Calculated properties

manganese tin selenide (MnSnSe4), freestanding sheet by PBEsol -> work function 5.48 eV
La-Au-Sn compound La5AuSn2 (space group Pbam) by HSE06 -> density of states within about 0.4 eV of the Fermi level 0.693 states/eV per atom
Ta-V-Mn-Co compound Ta2VMn2Co (space group Cmcm) by rSCAN -> calculated band gap 0.00 eV
Ca-Ni-Al compound CaNi3Al2 (space group P6/mmm), neutral nickel vacancy defect, 36-atom cell by r2SCAN -> density of states within about 0.4 eV of the Fermi level 0.436 states/eV per atom
Y2PdGe (space group Amm2), (010) surface, 11.6 Å film by HSE06 -> work function 3.31 eV
Ba3Fe2ZnO9 (space group P-3m1) by r2SCAN -> density 6.562 g/cm³, mean distance to the nearest neighbour 2.072 Å, lattice constant a 5.585 Å, lattice constant c 6.866 Å, mean distance from Fe to its 6 nearest neighbours 1.915 Å
V-W compound VW (space group Pm-3m), neutral boron in an interstitial position, 32-atom cell by LDA -> density of states within about 0.4 eV of the Fermi level 0.796 states/eV per atom
Ba-La-Ag compound Ba3LaAg4 (space group P4/mmm), (110) slab, 8.3 Å film by HISS -> density of states within about 0.2 eV of the Fermi level 0.839 states/eV per atom